Computed values

| formula | symmetry | system | theory | result |
|---|---|---|---|---|
| Mn2V2Cr3Ru | Pmmm | - | PBEsol+DMFT | largest long-lived d-shell local moment in the paramagnetic state 1.842 μB; maximum short-time (τ = 0) d-shell moment 2.611 μB |
| MnVSe3 | P21/m | +2.25% biaxial strain in the (001) plane, other dimensions held | PBEsol+DMFT | largest long-lived d-shell local moment in the paramagnetic state 3.851 μB; maximum short-time (τ = 0) d-shell moment 3.979 μB |
| MnFeCoNi5 | P4/mmm | - | PBEsol+DMFT | largest long-lived d-shell local moment in the paramagnetic state 3.378 μB; maximum short-time (τ = 0) d-shell moment 3.571 μB |
| Ni | - | +1.5% biaxial strain in the (110) plane, other dimensions held | PBEsol+DMFT | largest long-lived d-shell local moment in the paramagnetic state 0.328 μB; maximum short-time (τ = 0) d-shell moment 1.041 μB; quasiparticle mass renormalisation 2.308 |